Simulation summary

At the rev-vdW-DF2 level, the reaction Ti(CH3CH(CH3)O)4(g) + 1/2 [AlCl3]2(g) + 7/2 H2(g) → TiAl(s) + 4 CH3CH(CH3)OH(g) + 3 HCl(g) (remark: this method missed its lab check, putting depositions too far uphill) shows a ΔEel for the reaction of 7.10 eV, a Gibbs free energy of reaction at 200 °C and 1 bar partial pressure of each gas of 5.68 eV, a Gibbs free energy of reaction at 300 °C and 1 bar partial pressure of each gas of 5.33 eV and a Gibbs free energy of reaction at 400 °C and 1 bar partial pressure of each gas of 4.99 eV.
At the binary-encounter-Bethe (BEB) theory on Hartree-Fock orbitals with an ωB97M-V threshold level, gaseous BH2(NMe2) (name: (dimethylamino)borane) (remark: not checked against measurements) shows a 70 eV total electron ionisation (EI) cross-section of 9.99 Å², a 100 eV total electron ionisation (EI) cross-section of 9.77 Å², a 200 eV total electron ionisation (EI) cross-section of 7.76 Å², a 500 eV total electron ionisation (EI) cross-section of 4.55 Å² and a 1000 eV total electron ionisation (EI) cross-section of 2.76 Å².
At the PBEsol level, the Al adatom on the Al-terminated (210) surface of CsCl-type RuAl (ideal bulk truncation, energetically most favorable termination) (remark: the same calculation in r2SCAN missed its lab check on pure metals' adatoms; uses lower magnetic states in which it wasn't relaxed) shows an energy barrier to migration parallel to [001] of 0.64 eV and a Q∥ (E_f + Em) for diffusion parallel to [001], stoichiometric crystal at 300 °C of 0.93 eV.
At the HSE06 on r2SCAN geometries level, an O vacancy holding one H (charge 0; as H on metal; the missing O was bonded to 2 Ga and 1 Zn; nearest metals Ga at 1.9 Å, Ga at 2.0 Å, Zn at 2.3 Å, Ga at 3.2 Å and Ga at 3.3 Å) in amorphous GaZnO_x (Ga/Zn = 5/1) (remark: not checked against measurements; a learned potential made the glass; it may ionize in a larger cell; this form is never the stable one in HSE06) shows an rms EPR linewidth ΔB_rms (whole pattern, In, Ga and H hyperfine structure) of 195.3 mT, an rms EPR linewidth ΔB_rms (whole pattern, In, Ga and H hyperfine structure, top-contributing nucleus left out) of 2.5 mT and a PR_spin (fraction of cell, ≈170 atoms) of 0.016.
According to r2SCAN, an In atom (bonded to 5 O and 1 H; to 6 O without the defect; 2.23 Å from the defect) at an O vacancy holding one H (charge +1; as H on metal; the missing O was bonded to 3 In and 1 Ga; nearest metals In at 2.0 Å, In at 2.2 Å, In at 2.3 Å, Ga at 2.9 Å and In at 3.7 Å) in amorphous InGaO_x (In/Ga = 3/1) (remark: such values missed their lab check, which had only other elements; a learned potential made the glass) has a quadrupole coupling constant C_Q of ¹¹⁵In of -124 MHz and a quadrupolar asymmetry of 0.87.
At the PBE0-D3(BJ) level, the gas-phase reaction Mo(CO)5(PF3) → Mo(CO)5 + PF3 shows a Mo-P bond length to the leaving ligand in the reactant of 2.369 Å, a total Wiberg-Mayer bond order to the leaving ligand of 0.64, a relaxed stretching force constant of the bond being broken of 164 N/m, a Q_Bader(L), L = leaving ligand, reactant geometry of -0.09 e and a bond snapping energy (electronic, unrelaxed fragments) of 179 kJ mol⁻¹.
At the r2SCAN+rVV10 level, o-ZrO2:Si (Pca2₁, 6.25% of cations) with the dopants filling successive neighbouring cation planes stacked along [010] (Zr30Si2O64 cell at its equilibrium lattice parameters) (remark: not checked against measurements) shows a lattice constant a of 5.281 Å, a b-axis lattice parameter of 5.038 Å and a lattice constant c of 5.076 Å.
According to HSE06, a He interstitial in beta-Ga2O3 (lowest-energy structure on the migration pathway) (remark: not checked against measurements) has a relaxation volume ΔV_rel of the 0 charge state of 4.9 Å3.
According to r2SCAN+rVV10, a Si dangling bond (backed by three N) near the interface of Si3N4 on the polar faces of Al0.25Ga0.75N (5.1 Å into the amorphous Si3N4 from interface 2, the N face, (000-1), of Al0.25Ga0.75N against Si3N4, total charge 0, reaction: Si-H + H′2 → Si-H′ + HH′) (remark: one path at one site in one model; the products have a lower arrangement; not checked against measurements) has a final-state energy EFS measured from the neutral passivated site and gas-phase H2 at infinite separation of 2.07 eV.
According to r2SCAN+rVV10, rock salt Al0.67Sc0.33N with compensating vacancies on 4.17% of the cation sites and compensating vacancies on 4.17% of the N sites (stress-free, one quasi-random Al30Sc16N46 cell) has a Bader charge of Al (average) of 2.52 e, a Bader charge of Sc (average) of 1.88 e and a Bader charge of N (average) of -2.30 e.
According to r2SCAN ΔSCF on r2SCAN+rVV10 geometries, an O atom (in C5HF6O2, which has no bond to the surface; bonded to C; accepting an H bond from O; one of 2 alike) of reacted hexafluoroacetylacetone (enol) (split into C5HF6O2 (with no bond to the surface) and H (on N)) on amorphous Si2N2O with 1.7 NH2, 3.4 OH and 3.4 NH per nm² (coverage 0.85 per nm²) (remark: not checked against measurements; one small patch, and a learned potential made the glass; the surface is metastable, as it has a lower form; other products may be lower) has a core-level O 1s binding-energy shift (relative to O bonded to C in gaseous Hhfac) of -2.94 eV, an initial-state part of the O 1s shift (relative to O bonded to C in gaseous Hhfac) of -1.84 eV and a final-state (screening) part of the O 1s shift (relative to O bonded to C in gaseous Hhfac) of -1.10 eV.
At the r2SCAN+rVV10 level, wurtzite-type GaN with lutetium substituted on 8.33% of the cation sites (cell and ions relaxed to zero stress, single Ga44Lu4N48 SQS cell) shows a mass per unit volume of 6.569 g/cm^3, an effective IR-active phonon frequency for E ⊥ c of 544 cm-1 and an effective polar phonon frequency (∥ c) of 510 cm-1.